First-principles data

Compound  Symmetry  System  Functional  Result
Pt$_8$SnGe  C2/m  -  DFT-PBEsol  lowest zone-center optical phonon frequency (negative if imaginary) 48.46 cm^-1
Y$_2$SH$_4$  R$\bar{3}$m  -  r²SCAN+D3(BJ)  lowest zone-center optical phonon frequency (negative if imaginary) 116.5 cm^-1; mean electronic dielectric constant ε$_∞$ 7.036; orientationally averaged refractive index in the long-wavelength limit 2.652
hcp Ru  P63/mmc  -1% uniaxial strain along [1-100]  DFT-HSE06  lowest zone-center optical phonon frequency (negative if imaginary) 208.8 cm^-1
Nb2CrMn  Fm-3m  +1% uniaxial strain along [001]  HISS  lowest zone-center optical phonon frequency (negative if imaginary) 235.0 cm^-1
Al$_5$N$_2$PAs$_2$  R3m  at 2 GPa  DFT-PBEsol  lowest zone-center optical phonon frequency (negative if imaginary) 48.59 cm^-1
Ag$_3$TaS$_2$Te$_2$  C2  -  DFT-PBEsol  lowest zone-center optical phonon frequency (negative if imaginary) 21.47 cm^-1
ZrZn$_5$  Cmmm  -  DFT-r2SCAN  lowest zone-center optical phonon frequency (negative if imaginary) 85.97 cm^-1
Mg$_2$HgZn$_5$Te$_8$  P3m1  -  DFT-PBEsol  lowest zone-center optical phonon frequency (negative if imaginary) 13.93 cm^-1
Mg$_2$LaHgP$_3$  P6$_3$/mmc  ε = +2.4% along [11$\bar{2}$0], all other strain components zero  DFT-r2SCAN  lowest zone-center optical phonon frequency (negative if imaginary) 23.45 cm^-1
Nb$_2$RuAg  P4/mmm  -  DFT-r2SCAN  lowest zone-center optical phonon frequency (negative if imaginary) 116.2 cm^-1
TiSn2Se6  P-31m  on the lattice of TiSn2S6  r²SCAN+D3(BJ)  lowest zone-center optical phonon frequency (negative if imaginary) -59.59 cm^-1
ZnPd$_2$Cu  Fm$\bar{3}$m  -1.6% (110) biaxial strain  DFT-HSE06  lowest zone-center optical phonon frequency (negative if imaginary) 153.1 cm^-1
MgCuF$_4$  P2$_1$/c  lattice parameters set to MgAgF$_4$ values  SevenNet-l3i5 (machine-learned potential)  lowest zone-center optical phonon frequency (negative if imaginary) 72.82 cm^-1
MgMoN$_2$  P6$_3$/mmc  +2% uniaxial strain parallel to [0001]  DFT-r2SCAN  lowest zone-center optical phonon frequency (negative if imaginary) 117.0 cm^-1; directionally averaged lattice thermal conductivity κ$_L$ at room temperature 48.90 W/m-K; phonon thermal conductivity κ$_{ph}$ in the plane normal to c at room temperature 60.24 W/m-K; c-axis component of the lattice thermal conductivity tensor at room temperature 26.22 W/m-K; direction-averaged lattice contribution to the thermal conductivity at room temperature with every element isotopically pure 58.61 W/m-K
VMnAl$_2$  F$\bar{4}$3m  -  optB86b-vdW  lowest zone-center optical phonon frequency (negative if imaginary) 204.4 cm^-1
SrRhSi  P4/nmm  -  DFT-PBEsol  lowest zone-center optical phonon frequency (negative if imaginary) 96.26 cm^-1